| Crystal | Theory | Remark | Result |
|---|---|---|---|
| decomposition of surface-bound RuO3(OH) to surface-bound RuO4 and hydrogen adatom on Ru(10-15) | harmonic transition-state theory on optB88-vdW//rev-vdW-DF2 | the same calculation in rev-vdW-DF2 missed its lab check on barriers | log₁₀ of the forward rate constant k_f (s⁻¹) at 200 °C 3.5; log₁₀ of the forward rate constant k_f (s⁻¹) at 300 °C 5.1; log₁₀ of the forward rate constant k_f (s⁻¹) at 400 °C 6.3; log10 of the reverse reaction rate per site in s⁻¹ at unit coverages and 300 °C 3.3 |
| the reaction CH3N(CH)CH3* → CH3N(C)CH3* + H* on Rh(111) | harmonic transition-state theory on r²SCAN+rVV10//rev-vdW-DF2 | the same calculation in rev-vdW-DF2 missed its lab check on barriers; the slab's lower magnetic state isn't used | log₁₀ of the forward rate constant k_f (s⁻¹) at 200 °C 10.2; log₁₀ of the forward rate constant k_f (s⁻¹) at 300 °C 10.9; log₁₀ of the forward rate constant k_f (s⁻¹) at 400 °C 11.3; log10 of the reverse reaction rate per site in s⁻¹ at unit coverages and 300 °C 3.2 |
| decomposition of surface-bound SiH2 to surface-bound SiH and hydrogen adatom on Mo(110) | harmonic transition-state theory on optB88-vdW//rev-vdW-DF2 | the same calculation in rev-vdW-DF2 missed its lab check on barriers | log₁₀ of the forward rate constant k_f (s⁻¹) at 200 °C 11.5; log₁₀ of the forward rate constant k_f (s⁻¹) at 300 °C 11.7; log₁₀ of the forward rate constant k_f (s⁻¹) at 400 °C 11.9; log10 of the reverse reaction rate per site in s⁻¹ at unit coverages and 300 °C 8.7 |
| the reaction cyclo[C(CHCH)CHCHCHCH]* + O* → cyclo[C(CHCH)CCHCHCH]* + OH* on Ir(211) | harmonic transition-state theory on r²SCAN+rVV10//rev-vdW-DF2 | the same calculation in rev-vdW-DF2 missed its lab check on barriers | 200 °C forward rate constant per site at unit coverages, log10(k/s⁻¹) -6.8; 300 °C forward rate constant per site at unit coverages, log10(k/s⁻¹) -3.3; 400 °C forward rate constant per site at unit coverages, log10(k/s⁻¹) -0.8; log10 of the reverse reaction rate per site in s⁻¹ at unit coverages and 300 °C -5.0 |